Computed values

We ran TASK on interstitial H near the interface of nitrided SiO2 on 4H-SiC(11-20) (4.9 Å into the amorphous SiO2 from interface 2, bonded to 1 O at charge +1, bonded to 1 Si at charge -1) (remark: one site in one model; a metastable level in HSE06; its depth differs with its charge; the same calculation in HSE06 missed its lab check) and found that its thermodynamic transition level ε(0/-1) relative to the 4H-SiC valence band maximum is 1.38 eV.